compound	case	functional	remark	result
the aqueous cleavage of the Si-As bond of Si(OH)3-AsH2 (a cluster model of arsenic-doped silicon) by HF2⁻	3 further explicit waters, etchant at 1 mol/L, associative path	ωB97M-V/C-PCM//B3LYP-D4	this method missed its lab check	Gibbs energy of the 2nd intermediate with respect to the infinitely separated reactants at 25 °C (bond ruptured, new group attached to the centre) -2.6 kJ mol⁻¹; G_rel of the 3rd TS (H transfer, T = 25 °C, zero at separated reactants) 3.5 kJ mol⁻¹
attack of HF(aq) that breaks the Si–N bond of Si(NHSiH3)2(NH2)-NHSiH3 (a cluster representing silicon nitride)	3 further explicit waters, etchant at 1 mol/L, associative path	r²SCAN-D4/SMD//B3LYP-D4	this method missed its lab check	second-intermediate free energy referenced to the free reactants (adduct, 25 °C) 15.5 kJ mol⁻¹; G_rel of the 3rd TS (H transfer, T = 25 °C, zero at separated reactants) 17.7 kJ mol⁻¹; Gibbs free energy of the third intermediate (adduct) relative to the separated reactants at 25 °C -11.7 kJ mol⁻¹